Computed values

formula, symmetry, system, method, remark, result
gallium nitride, -, "germanium dopant on a nitrogen site, charge -1", DFT-r2SCAN, such values missed their lab check, "initial-state ΔE_B(N 1s) w.r.t. perfect crystal (avg. of 9 atoms at r = 3.3 Å from defect center, lower-valued of 2 site types at this r) -0.50 eV; N 1s BE shift vs. defect-free bulk in the initial-state approximation (single atom 3.3 Å from the defect centre, higher-valued of 2 environments at this distance) -0.47 eV"
β-silicon nitride, -, "silicon-on-nitrogen antisite, charge -1, on the N site with 3 Si at 1.73 to 1.74 Å", DFT-r2SCAN, such values missed their lab check, "initial-state ΔE_B(N 1s) w.r.t. perfect crystal (avg. of 2 atoms at r = 2.9 Å from defect center, lower-valued of 2 site types at this r) -0.90 eV; mean N 1s BE shift vs. defect-free bulk in the initial-state approximation (2 atoms 2.9 Å from the defect centre, higher-valued of 2 groups at this distance) -0.69 eV; initial-state chemical shift of the N 1s binding energy with respect to the defect-free host, averaged over 2 atoms located 3.0 Å from the center of the defect -0.56 eV; initial-state chemical shift of the N 1s binding energy with respect to the defect-free host, averaged over 3 atoms located 3.2 Å from the center of the defect -0.43 eV; N 1s initial-state CLS (binding-energy scale, perfect-crystal reference) of one atom at a distance of 3.7 Å from the defect centre -0.27 eV"
wurtzite AlN, P63mc, "vanadium (V, which isn't a vacancy) on Al's site, charge +2", DFT-r2SCAN, such values missed their lab check, "initial-state ΔE_B(N 1s) w.r.t. perfect crystal (avg. of 3 atoms at r = 1.8 Å from defect center, lower-valued of 2 site types at this r) 2.36 eV; N 1s BE shift vs. defect-free bulk in the initial-state approximation (single atom 1.8 Å from the defect centre, higher-valued of 2 environments at this distance) 2.44 eV; N 1s initial-state CLS (binding-energy scale, perfect-crystal reference) of one atom at a distance of 3.1 Å from the defect centre 1.04 eV"
sinoite (disilicon dinitride oxide), -, "oxygen-site vacancy, charge +2", DFT-r2SCAN, such values missed their lab check, "initial-state chemical shift of the N 1s binding energy with respect to the defect-free host, averaged over 2 atoms located 2.7 Å from the center of the defect 2.18 eV; initial-state chemical shift of the N 1s binding energy with respect to the defect-free host, averaged over 4 atoms located 2.8 Å from the center of the defect 2.04 eV; initial-state chemical shift of the O 1s binding energy with respect to the defect-free host, averaged over 2 atoms located 3.3 Å from the center of the defect 1.29 eV; initial-state chemical shift of the N 1s binding energy with respect to the defect-free host, averaged over 2 atoms located 3.5 Å from the center of the defect 1.19 eV"